* (010) LaC6N9 surface (No. 63), top layer N, then 2 C, from the bulk band edges: hybrid DFT (HSE06) ionization potential (IP) 7.73 eV
* (111) AgPdF6 surface (No. 2), top layer 0.5 F (out of AgPdF2), then half a plane of F, half a plane of AgPdF2, half a plane of F, 2 F, AgPdF1.5 (out of AgPdF2) and 2 F, from the bulk band edges: DFT (r2SCAN) ionization potential (IP) 8.98 eV
* (10-10) CaIr2P2 surface (No. 154), top layer P, then Ca, from the bulk band edges: DFT (r2SCAN) ionization potential (IP) 3.92 eV
* (100) Ba2AlSbO6 surface (No. 225), top layer Ba2O2, then AlSbO4, from the bulk band edges: DFT (r2SCAN) ionization potential (IP) 3.42 eV
* Mg2SeS (R-3m), (10-17) surface, ending in half a plane of S over Mg, from the bulk band edges: hybrid DFT (HSE06) ionization potential (IP) 5.99 eV
* (310) cubic CsGeBr3 surface (No. 221), top layer half a plane of Br, then CsGeBr, from the bulk band edges: hybrid DFT (HSE06) ionization potential (IP) 4.44 eV
* (110) SrRuO3 surface (No. 8), top layer Sr, then O and 2 O, from the bulk band edges: hybrid DFT (HSE06) ionization potential (IP) 4.81 eV
* neodymium orthoferrite (NdFeO3), (100) surface plane, top layer 2 O, then Nd, from the bulk band edges: hybrid DFT (HSE06) (remark: 4f levels left out) ionization potential (IP) 6.77 eV
* (100) AgBiF4 surface (No. 123), top layer half a plane of BiF2, then AgF2, from the bulk band edges: hybrid DFT (HSE06) ionization potential (IP) 6.42 eV
* (100) TmNiBi surface (No. 216), top layer half a plane of Ni, then TmBi, from the bulk band edges: hybrid DFT (HSE06) (remark: 4f levels left out) ionization potential (IP) 3.60 eV
* (112) AgAlGeO4 surface (No. 82), top layer half a plane of O, then 2 O and AgAlGe, from the bulk band edges: DFT (r2SCAN) ionization potential (IP) 7.28 eV
* (100) Sr2C3 surface (No. 43), top layer SrC, then C, from the bulk band edges: DFT (r2SCAN) ionization potential (IP) 2.43 eV
* BeSnSb2 (I-42d), (101) surface, ending in Sn over Sb, from the bulk band edges: r2SCAN+rVV10 ionization potential (IP) 4.47 eV
* (010) Y2MnCrO6 surface (No. 14), top layer 2 O, then Y, pattern: 2 of 2 that end so, from the bulk band edges: hybrid DFT (HSE06) ionization potential (IP) 5.96 eV
* (10-11) In6WO12 surface (No. 148), top layer InO2, then In, from the bulk band edges: DFT (r2SCAN) ionization potential (IP) 7.19 eV
* (001) BaRuO4F surface (No. 2), top layer O, then F, from the bulk band edges: DFT (r2SCAN) ionization potential (IP) 5.76 eV
* (010) Mg3Te2Se surface (No. 9), top layer MgTeSe, then Mg, from the bulk band edges: hybrid DFT (HSE06) ionization potential (IP) 6.40 eV
* (210) ordered In0.5Al0.5Cl2 surface (No. 62), top layer Cl, then Cl and Cl, from the bulk band edges: r2SCAN+rVV10 ionization potential (IP) 7.08 eV
* (011) BaTeSe3 surface (No. 62), top layer half a plane of Te, then Se, from the bulk band edges: r2SCAN+rVV10 ionization potential (IP) 5.44 eV
* UH8C14O6 (C2/m), (100) surface, ending in O over 4 H, from the bulk band edges: r2SCAN+rVV10 ionization potential (IP) 6.46 eV
* (001) Ag2Ga2Te3S surface (No. 5), top layer Ag, then Te, from the bulk band edges: r2SCAN+rVV10 ionization potential (IP) 5.14 eV
* AgSnO(PO4) (No. 15), (110) surface plane, top layer Ag, then O and OP, from the bulk band edges: DFT (r2SCAN) ionization potential (IP) 6.02 eV
* (100) Sr2Ga2O5 surface (No. 61), top layer half a plane of Sr2O2, then Ga, O, O, O, Ga, SrO, SrO, Ga, O, O, O, Ga, Sr2O2 and Ga, from the bulk band edges: hybrid DFT (HSE06) ionization potential (IP) 5.96 eV
* (101) Zr2Pd2GaBi surface (No. 122), top layer Pd, then ZrBi, Pd and ZrGa, from the bulk band edges: hybrid DFT (HSE06) ionization potential (IP) 4.21 eV